Simulation summary

CaCu2Se2 (P-3m1)
functional: r2SCAN+SOC
mean electron mass: 0.14 electron masses

Ba3In4O9 (R-3)
functional: GGA-PBEsol
mean electron mass: 0.25 electron masses

Ag2AlBO4 (I-4)
functional: DFT-LDA
mean electron mass: 0.39 electron masses

Ag3NbSe4 (P-43m)
functional: r2SCAN meta-GGA
mean electron mass: 1.22 electron masses

Cl2La2OS3Sn2 (Pm)
functional: HSE06 hybrid DFT
mean electron mass: 0.46 electron masses

MgSi4Sr7 (P-43m)
functional: PBEsol+D3(BJ)
remark: doubtful: the gap is so narrow that the bands may be inverted
mean electron mass: 0.18 electron masses

LiNaSe (P4/nmm)
functional: GGA-PBEsol
mean electron mass: 0.23 electron masses

F6KNaSn (P312)
functional: GGA-PBEsol
mean electron mass: 0.77 electron masses

zinc silicate (P-3m1)
functional: SOGGA
mean electron mass: 0.31 electron masses

BSi2P (I-42d)
functional: GGA-PBEsol
remark: doubtful: the gap is so narrow that the bands may be inverted
mean electron mass: 0.29 electron masses

F2NiS6 (C2/m)
functional: r2SCAN+rVV10
mean electron mass: 1.22 electron masses

lithium metavanadate (Cm)
functional: r2SCAN meta-GGA
mean electron mass: 1.97 electron masses

Mg2ZrSO3 (Cm)
functional: r2SCAN meta-GGA
mean electron mass: 0.65 electron masses

HfMnO3 (R-3)
functional: mBEEF
mean electron mass: 2.17 electron masses

KAlGe (P-6m2)
functional: r2SCAN meta-GGA
remark: doubtful
mean electron mass: 0.32 electron masses

CoNbSi (F-43m)
functional: r2SCAN meta-GGA
mean electron mass: 0.23 electron masses

O6PbSnTi2 (P4mm)
functional: DFT-LDA
remark: doubtful: it relaxed to a cell whose proportions differ from the given one's by over 8%
mean electron mass: 0.83 electron masses

SnHgTeSe (Cm)
functional: PBEsol+U
remark: doubtful: the gap is so narrow that the bands may be inverted
mean electron mass: 0.31 electron masses

ordered TiPtSi0.75Ge0.25 (P-43m)
functional: DFT-LDA
mean electron mass: 0.51 electron masses

AgBa2F8La (I4/mmm)
functional: GGA-PBEsol
mean electron mass: 0.66 electron masses

Cl6In2NaY (R3)
functional: r2SCAN meta-GGA
mean electron mass: 0.87 electron masses

ordered CaSe0.25S0.5Te0.25 (Pmmm)
functional: r2SCAN meta-GGA
remark: doubtful
mean electron mass: 0.38 electron masses

Al3As2Sb (P3m1)
functional: DFT-LDA
mean electron mass: 0.09 electron masses

AlCl6Y (C2)
functional: TASK
remark: doubtful
mean electron mass: 1.62 electron masses

magnesium cyanamide (R-3m), external pressure of 4 GPa
functional: GGA-PBEsol
mean electron mass: 0.95 electron masses

ordered Mg0.25Zn0.75Te0.25Se0.75 (Pm)
functional: GGA-PBEsol
mean electron mass: 0.11 electron masses

NbO10V3 (Pm)
functional: r2SCAN+D3(BJ)-ATM
remark: doubtful
mean electron mass: 1.80 electron masses

ordered In0.2Ga0.2Al0.6As (Imm2)
functional: r2SCAN meta-GGA
mean electron mass: 0.11 electron masses

AlPS3Se (P1)
functional: mBJ
mean electron mass: 0.88 electron masses

BiO6PSr (P312)
functional: GGA-PBEsol
mean electron mass: 0.45 electron masses

As2CdCsK2Rb (R3m)
functional: HSE06 hybrid DFT
mean electron mass: 0.27 electron masses

HfPtSi (F-43m)
functional: GLLB-SC
mean electron mass: 0.89 electron masses